DFT results

Mg2Zn4Sb3As (Cm) by r2SCAN meta-GGA (remark: doubtful: it includes the strain energy of another functional's geometry) -> energy of mixing from MgZn2As2 and MgZn2Sb2 in the P-3m1 structure 18.01 meV/atom